Crystal	Method	Remark	Activation barrier from the adsorbed reactant [eV]
the reaction CH* → C* + H* on Al/Ni-terminated NiAl(110)	r2SCAN+rVV10//rev-vdW-DF2	the same calculation in rev-vdW-DF2 missed its lab check	1.10
dissociation of adsorbed CH3C(CH2)(CH3)N into CH3C(CH2)CH3* and N* on Si-terminated Mo5Si3(110)	optB88-vdW//rev-vdW-DF2	the same calculation in rev-vdW-DF2 missed its lab check	0.96
bond scission of adsorbed CCN that gives C2* and N* on ruthenium (10-15)	rev-vdW-DF2	this method missed its lab check	1.45
*Ti(NH3)Br2 → *Ti(NH2)Br2 + *H on the N/Ti-terminated TiN(100) facet	r2SCAN+rVV10//rev-vdW-DF2	the same calculation in rev-vdW-DF2 missed its lab check	0.59
bond scission of adsorbed CH2CN that gives CHCN* and H* on copper (111)	optB88-vdW//rev-vdW-DF2	the same calculation in rev-vdW-DF2 missed its lab check	1.54
the reaction Ta(NH2)Cl2* → Ta(NH2)Cl* + Cl* on N-terminated ε-TaN(10-11)	RPBE//rev-vdW-DF2	-	0.14
the reaction SiCl2CH3* → SiClCH3* + Cl* on Mo(110)	r2SCAN+rVV10//rev-vdW-DF2	the same calculation in rev-vdW-DF2 missed its lab check; further bonds break past the saddle	0.02
loss of one F atom from adsorbed SiFI to the surface, forming SiI* and F*, on Si-terminated WSi2(112) in the tetragonal phase	r2SCAN+rVV10//rev-vdW-DF2	the same calculation in rev-vdW-DF2 missed its lab check	0.83